r²SCAN+rVV10 with HSE06 band edges predicts that the orthorhombic Sb2S3 (101)/cubic SiGe (110) heterointerface, coincidence cell 2 has a valence band discontinuity ΔEv (positive if higher in Sb2S3) of -0.857 eV and a conduction band discontinuity ΔEc (positive if higher in Sb2S3) of -0.0802 eV.

r²SCAN+rVV10 with HSE06 band edges predicts that Pnma LaScO3(100) on Pm-3m SrTiO3(110) has a valence band discontinuity ΔEv (positive if higher in LaScO3) of -0.270 eV and a conduction band discontinuity ΔEc (positive if higher in LaScO3) of 2.23 eV.

r²SCAN+rVV10 with HSE06 band edges predicts that the tetragonal Ba2SnO4 (001)/orthorhombic RuSb2 (101) heterointerface has a valence band discontinuity ΔEv (positive if higher in Ba2SnO4) of -2.57 eV and a conduction band discontinuity ΔEc (positive if higher in Ba2SnO4) of 1.33 eV.

r²SCAN+rVV10 with HSE06 band edges predicts that the rhombohedral GeTe (11-20)/rhombohedral AlF3 (11-20) heterointerface has a valence band discontinuity ΔEv (positive if higher in GeTe) of 7.66 eV and a conduction band discontinuity ΔEc (positive if higher in GeTe) of -2.38 eV.

r²SCAN+rVV10 with HSE06 band edges gives the cubic ScN (100)/rhombohedral TlBiTe2 (10-14) heterointerface a valence band discontinuity ΔEv (positive if higher in ScN) of -0.202 eV and a conduction band discontinuity ΔEc (positive if higher in ScN) of 0.525 eV.

r²SCAN+rVV10 with HSE06 band edges predicts that the γ-Sr2GeSe4 (100)/orthorhombic GdAlO3 (001) heterointerface (remark: 4f levels left out) has a valence band discontinuity ΔEv (positive if higher in Sr2GeSe4) of 1.73 eV and a conduction band discontinuity ΔEc (positive if higher in Sr2GeSe4) of -2.47 eV.

r²SCAN+rVV10 with HSE06 band edges gives the cubic Rb3AuO (100)/cubic BaTe (100) heterointerface a valence band discontinuity ΔEv (positive if higher in Rb3AuO) of -0.341 eV and a conduction band discontinuity ΔEc (positive if higher in Rb3AuO) of -1.41 eV.

r²SCAN+rVV10 with HSE06 band edges gives the cubic SrTiO3 (110)/α-CaF2 (110) heterointerface a valence band discontinuity ΔEv (positive if higher in SrTiO3) of 3.13 eV and a conduction band discontinuity ΔEc (positive if higher in SrTiO3) of -3.03 eV.